Calculated properties

## simple cubic Sb, under 2 GPa
DFT (LDA) results
mean magnitude of the group velocity on the Fermi surface: 16.42 10⁵ m/s

## In$_2$AsN [#115], biaxially strained by -2% in the (001) plane
DFT-PBEsol results
mean magnitude of the group velocity on the Fermi surface: 3.163 10⁵ m/s
E$_{strained}$ − E$_{unstrained}$: 5.059 meV atom⁻¹
mean in-plane normal stress in the tension-positive convention: -1.902 GPa

## FePdCo$_2$ [#123]
revTPSS results
remark: doubtful
mean magnitude of the group velocity on the Fermi surface: 3.563 10⁵ m/s

## HfN [P63/mmc], -1% biaxial strain in the (0001) plane
PW91 results
remark: doubtful
mean magnitude of the group velocity on the Fermi surface: 4.910 10⁵ m/s